Within MACE-MPA-0 (machine-learned potential), the (100) surface of Zn2Al5 (C2/m) (9.4 Å film) is found to have an E$_{surf}$ of 0.73 J/m2.
The (001) surface of AgSr$_{2}$O$_{4}$ (I4/mmm) (18.7 Å thick layer) was studied in WC (remark: doubtful: it includes the strain energy of another functional's geometry), where its E$_{surf}$ equals 0.77 J/m2.
The (101) surface of ferrous oxide (FeO) (P4$_{2}$/mmc) (9.7 Å thick layer) was studied in GGA-PBEsol (remark: not the ground state), where its E$_{surf}$ equals 0.70 J/m2.
Within SevenNet-l3i5 (machine-learned potential), the (110) surface of TiAg (P4/nmm) (4.0 Å film) is found to have an E$_{surf}$ of 1.19 J/m2.
The (110) surface of AgMg (Pm$\bar{3}$m) (11.4 Å thick layer) was studied in GGA-PBE (remark: doubtful: it includes the strain energy of another functional's geometry), where its E$_{surf}$ equals 0.81 J/m2.
Within r2SCAN meta-GGA, the (10$\bar{1}$0) surface of dhcp aluminum (P6$_{3}$/mmc) (4.9 Å thick layer) (remark: doubtful: it includes the strain energy of another functional's geometry) is found to have an E$_{surf}$ of 0.87 J/m2. When Al (fcc, Fm-3m) is measured, the mean surface energy is 1.14 J/m².
Within r2SCAN meta-GGA, the (010) surface of HfPtSi2 (Pmn21) (11.4 Å film) (remark: doubtful: it includes the strain energy of another functional's geometry) is found to have an E$_{surf}$ of 1.82 J/m2.
Within GGA-PBEsol, the (010) surface of NiFeB (Ima2) (10.0 Å thick layer) is found to have an E$_{surf}$ of 3.25 J/m2.
The (0001) surface of yttria (Y$_{2}$O$_{3}$) (R$\bar{3}$c) (7.5 Å thick layer) was studied in PET-OMAD-S+D3(BJ) (machine-learned potential), where its E$_{surf}$ equals 1.84 J/m2. Experimentally, Y2O3 (cubic, Ia-3) has a mean surface energy of 1.66 J/m² (surface enthalpy).
The (100) surface of NiRu (C2/m) (16.7 Å thick layer) was studied in PBE+D2 (remark: doubtful: it includes the strain energy of another functional's geometry), where its E$_{surf}$ equals 3.25 J/m2.
The (110) surface of TaTiSi$_{4}$ (C2/m) (3.4 Å thick layer) was studied in PET-MAD-S 1.6 (machine-learned potential), where its E$_{surf}$ equals 2.14 J/m2.
The (11$\bar{2}$0) surface of SnGe$_{4}$C (P3m1) (7.7 Å thick layer) was studied in PW91 (remark: doubtful: it includes the strain energy of another functional's geometry), where its E$_{surf}$ equals 0.31 J/m2.
Within GGA-PBEsol, the (010) surface of Ga$_{8}$ScBa (C2/m) (9.2 Å thick layer) is found to have an E$_{surf}$ of 0.65 J/m2.
Within PET-OMAD-S+D3(BJ) (machine-learned potential), the (110) surface of ScInN2 (P4/mmm) (6.8 Å film) is found to have an E$_{surf}$ of 1.61 J/m2.
The (11$\bar{2}$0) surface of PbSrTe$_{2}$ (R$\bar{3}$m) (9.4 Å thick layer) was studied in GGA-PBEsol (remark: doubtful: it includes the strain energy of another functional's geometry), where its E$_{surf}$ equals 0.48 J/m2.
Within SevenNet-l3i5 (machine-learned potential), the (110) surface of CoCuAl (F-43m) (9.8 Å film) (remark: doubtful: the cells may differ in a second way, such as a distortion that only some of them made, so their differences needn't come from the stated change) is found to have an E$_{surf}$ of 0.77 J/m2.
The (100) surface of Ga$_{3}$In$_{2}$PAs$_{4}$ (I$\bar{4}$m2) (4.1 Å thick layer) was studied in PET-OMat-S (machine-learned potential), where its E$_{surf}$ equals 0.42 J/m2.
The (100) surface of Co2ZrSi2 (I4/mmm) (3.7 Å film) was studied in DFT-LDA, where its E$_{surf}$ equals 2.82 J/m2.
Within GGA-PBE, the (010) surface of Al$_{8}$LaK (C2/m) (6.6 Å thick layer) is found to have an E$_{surf}$ of 0.82 J/m2.
Within GGA-PBE, the (100) surface of Al$_{4}$GaSb$_{5}$ (Imm2) (8.7 Å thick layer) (remark: doubtful: it includes the strain energy of another functional's geometry) is found to have an E$_{surf}$ of 0.53 J/m2.
The (010) surface of FeCoNi (Imm2) (8.8 Å film) was studied in GGA-PBE (remark: doubtful: it includes the strain energy of another functional's geometry), where its E$_{surf}$ equals 2.36 J/m2.
The (11-20) surface of Au3AgIn (P3m1) (4.6 Å film) was studied in GGA-PBE, where its E$_{surf}$ equals 0.62 J/m2.
The (001) surface of calcium iodide (CaI$_{2}$) (Pnnm) (11.4 Å thick layer) was studied in GGA-PBEsol, where its E$_{surf}$ equals 0.29 J/m2.
Within PET-OMat-S (machine-learned potential), the (110) surface of NiPtGeSi (Pmm2) (4.7 Å thick layer) is found to have an E$_{surf}$ of 0.53 J/m2.
The (110) surface of Ag$_{2}$Sr (Imma) (6.2 Å thick layer) was studied in PET-OMAD-S (machine-learned potential), where its E$_{surf}$ equals 0.80 J/m2.
The (111) surface of bcc indium (5.5 Å thick layer) was studied in MACE-MPA-0 (machine-learned potential), where its E$_{surf}$ equals 0.37 J/m2. Experiment gives In (I4/mmm) a mean surface energy of 0.63 J/m² (generally measured just below the melting point).
Within rVV10, the (10$\bar{1}$0) surface of ZnMgSe$_{2}$ (P6$_{3}$mc) (10.6 Å thick layer) (remark: doubtful: it includes the strain energy of another functional's geometry) is found to have an E$_{surf}$ of 0.64 J/m2.
The (010) surface of NiFeB$_{2}$ (Pmc2$_{1}$) (11.7 Å thick layer) was studied in DFT-LDA (remark: doubtful), where its E$_{surf}$ equals 3.45 J/m2.
Within SevenNet-0 (machine-learned potential), the (11$\bar{2}$0) surface of NbZrCN (R3m) (9.6 Å thick layer) is found to have an E$_{surf}$ of 2.08 J/m2.
The (010) surface of WSiGe (Pmmn) (8.1 Å thick layer) was studied in revPBE (remark: doubtful: it includes the strain energy of another functional's geometry), where its E$_{surf}$ equals 1.73 J/m2.
Within DFT-LDA, the (100) surface of Cd$_{2}$SnTe$_{3}$ (I4/mmm) (4.4 Å thick layer) (remark: doubtful: it includes the strain energy of another functional's geometry) is found to have an E$_{surf}$ of 0.33 J/m2.
The (10$\bar{1}$0) surface of NiAs-type CuSn (P6$_{3}$/mmc) (3.6 Å thick layer) was studied in DFT-LDA, where its E$_{surf}$ equals 1.08 J/m2.